Simulation summary

Q: What does HISS give for chromium titanium aluminum carbide (TiCr2AlC2) (space group P63/mmc) (-2% uniaxial strain parallel to [0001])?
A: The theoretical band gap E_g is 0.00 eV.

Q: What does r2SCAN give for Mo3Rh (space group Pm-3n) ((110) plane strained biaxially by +1.5%, remaining dimensions unchanged)?
A: The theoretical band gap E_g is 0.00 eV.

Task: estimate the PBEsol result for AgIn5 (space group I4/mcm).
Answer: theoretical band gap E_g 0.00 eV

Q: What does HSE06 give for CoNiInSb (space group Pmma) (+3% biaxial strain in the (100) plane)?
A: The theoretical band gap E_g is 0.00 eV.